{"compound": "La2Si2O7 (amorphous)", "system": "reaction Si-O + CH3OH → Si-OCH3 + H-O of one molecule with one Si-O bond, at one 1.63 Å bond picked for a low transition state and for a low product, with the attacked Si bonded to 4 O, and the leaving O to 1 Si and 2 La at angles of 100° and 130° to the bond", "method": "r²SCAN+rVV10", "remark": "this method missed its lab check on reaction energies; a learned potential made the glass; other bonds change too; the search is unsure in glasses with a metal; includes a lasting rearrangement of the glass", "E(product) − E(empty glass) − E(free molecule) [eV]": -0.87}
{"compound": "OH-terminated α-cristobalite SiO2(101) with 4.9 single Si-OH groups per nm²", "system": "band of the O-H stretch of weakly hydrogen-bonded OH bonded to Si (3 modes per cell) at the reacting site after the step O-SiMe3* + Si2Cl6 → O-Si(SiCl3)Cl2* + SiMe3Cl (earlier: SiMe3(NMe2) binds at O-H and loses NMe2 as HNMe2; SiCl3 = trichlorosilyl), 1.6 nm² cell", "method": "rev-vdW-DF2", "remark": "not checked against measurements; the product may have lower forms", "infrared intensity per cell for polarization perpendicular to the surface [km/mol]": 110}
{"compound": "transition state for the gas-phase protolysis reaction In(CH3)3 + CH3SH → In(CH3S)(CH3)2 + CH4", "system": "singlet path", "method": "ωB97X-D3(BJ)", "magnitude of the imaginary wavenumber [cm-1]": 1275, "Σq_Hirshfeld (atoms of reactant 1) [e]": 0.02}
{"compound": "amorphous Si3N4 with 4.3 F and 4.3 NH per nm²", "system": "O atom (in O2; bonded to O) of reacted O3 (split into O (on N) and O2 (on Si)), coverage 0.86 per nm²", "method": "HSE06 ΔSCF on r²SCAN+rVV10 geometries", "remark": "not checked against measurements; one small patch, and a learned potential made the glass; the surface is metastable, as it has a lower form; other products may be lower; less sure, as electrons probably drifted into a level that the hole pulls down", "core-level shift of O 1s with respect to the O bonded to 2 O in gaseous O3 [eV]": -10.94}